DFT results

the study of a defect (r2SCAN, against HSE06's band edges) predicts that Cu at an interstitial site (Cuᵢ) in monoclinic ZrMg₂O₄ in C2/m has a defect's formation energy in mid-gap, under the growth that favours it of 1.31 eV and a mid-gap cost of interstitial Cu from its element of 1.31 eV.
r²SCAN predicts that monoclinic Nb₄Ta₂C₅ in C2/m has a net magnetic moment of 0.0 μB/atom.
r²SCAN gives the (131) surface of Mn2Ir in Cmcm a work function of 4.7 eV.
r²SCAN gives hexagonal AlCuTm in P6̄2m a spin polarisation of the current, negative for the minority spin of 0.00 %, a lowest plasma frequency of any direction of 3.83 eV, a highest plasma frequency of any direction of 4.77 eV, a resistivity times mean free path of 13.8 10⁻¹⁶ Ω m², a resistivity times mean free path, along the best axis of 10.8 10⁻¹⁶ Ω m² and a resistivity times mean free path, along the worst axis of 16.1 10⁻¹⁶ Ω m².
r²SCAN gives C15b Laves phase SnCu₄Mg a density of 7.73 g/cm³, an energy above competing phases of -23 meV/atom, a cohesive energy of 3.54 eV/atom and a states at Fermi level of 0.14 per eV per atom.
r²SCAN predicts that orthorhombic Th₂CoN₃ in Immm has an elongation of the equilibrium shape of 1.15, a flatness of the equilibrium shape of 1.1, a share of the equilibrium shape on its main form of face of 31 %, a mean surface energy of the equilibrium shape of 1.447 J/m², a formation energy of a 5 nm particle of -1.269 eV per atom and a sphericity of the equilibrium shape of 0.93.
r2SCANh gives monoclinic Ti₇ZrZn₁₆O₃₂ in C2/m a formation energy of -2.4 eV/atom.
PBEsol predicts that monoclinic Al₂Mo₃Si₄ in C2 has a shear modulus of 143 GPa and a Young's modulus of 347 GPa.
HSE06, on the structure from r2SCAN predicts that Mg4Mo2O9 in C2/c has an electronic permittivity of 4.12.
r2SCAN, without spin-orbit coupling, averaged at 300 K, over all directions predicts that tetragonal InCu₂BS₄ in I4̄ has a mean hole mass of 1.40 mₑ.
r²SCAN predicts that orthorhombic Th₅AsS₄ in Immm has a bulk modulus of 118 GPa.
r²SCAN predicts that YWC2 in Pnma has a formation energy of -0.4 eV/atom.